Simulation summary

When the O-site N dopant in a-InGaZnO₄ (O site with Ga, Zn and In neighbors at 1.89, 2.02 and 2.18 Å in the pristine host, Fermi level at the CBM, relative to ½N₂ and ½O₂) is calculated with DD-PBE0 (remark: a learned potential made the glass; not checked against measurements, and a related check on crystals missed; a single hole may be bound too weakly; one site in one model), the formation energy in charge state 0 is 4.51 eV. When SiN on the (111) surface of rhodium is calculated with r2SCAN+rVV10//rev-vdW-DF2 (remark: the same calculation in rev-vdW-DF2 missed its lab check; the slab's lower magnetic state isn't used), the ΔE_form with NH₃, SiH₄ and H₂ gases as the energy reference is -0.53 eV.